Computed values

According to DD-r²SCAN, the $\mathrm{S_{O}}$–$\mathrm{H_{i}}$ complex in alpha-quartz SiO$_{2}$ (space group P3$_{2}$21) (in its lowest form at each charge) (remark: not checked against measurements) has a lowest principal value of the elastic dipole tensor for q = -1, E$_{F}$ = E$_{VBM}$ (positive = expansive) of 6.3 eV, a P$_{2}$ (principal elastic dipole components ordered P$_{1}$ ≤ P$_{2}$ ≤ P$_{3}$, positive = expansive), q = -1, E$_{F}$ = E$_{VBM}$ of 8.2 eV and a maximum eigenvalue of the elastic dipole tensor P$_{ij}$ for q = -1 and E$_{F}$ = E$_{VBM}$ (positive = expansive) of 11.2 eV.
According to HSE06, the $\mathrm{Sr_{Hf}}$–$\mathrm{V_{O}}$ complex in monoclinic HfO$_{2}$ (in its lowest form at each charge) (remark: not checked against measurements) has a lowest principal value of the elastic dipole tensor for q = -2, E$_{F}$ = E$_{VBM}$ (positive = expansive) of 6.4 eV, a P$_{2}$ (principal elastic dipole components ordered P$_{1}$ ≤ P$_{2}$ ≤ P$_{3}$, positive = expansive), q = -2, E$_{F}$ = E$_{VBM}$ of 13.1 eV and a maximum eigenvalue of the elastic dipole tensor P$_{ij}$ for q = -2 and E$_{F}$ = E$_{VBM}$ (positive = expansive) of 23.1 eV.
According to r2SCAN, Nb on Zr's site next to interstitial H in monoclinic ZrO2 (space group P21/c) (in its lowest form at each charge) (remark: the supercell may bias an open shell's anisotropy; not checked against measurements) has a lowest principal value of the elastic dipole tensor for q = -1, E$_{F}$ = E$_{VBM}$ (positive = expansive) of -4.0 eV, a P$_{2}$ (principal elastic dipole components ordered P$_{1}$ ≤ P$_{2}$ ≤ P$_{3}$, positive = expansive), q = -1, E$_{F}$ = E$_{VBM}$ of 1.4 eV and a maximum eigenvalue of the elastic dipole tensor P$_{ij}$ for q = -1 and E$_{F}$ = E$_{VBM}$ (positive = expansive) of 5.3 eV.